First-principles data

Hf2ZrCN2 (Pm) was studied in PET-OMat-S (machine-learned potential), where its shear modulus (VRH average) equals 156.2 GPa, its aggregate Young's modulus Y (VRH) equals 384.9 GPa, its highest Γ-point phonon frequency of the simulation cell equals 616.2 1/cm, its energy relative to the composition-weighted average of Hf<sub>2</sub>ZrN<sub>3</sub> and Hf<sub>2</sub>ZrC<sub>3</sub> in their P2/m forms equals -41.14 meV per atom, its polycrystalline Poisson's ratio ν (Hill average) equals 0.233 and its longitudinal acoustic velocity (polycrystalline average) equals 6.341 km s⁻¹.

Ba substituting for Cs in CsHg2 (Fd-3m) (1 in 8) was studied in PBE (remark: doubtful), where its substitutional energy equals -0.33 eV.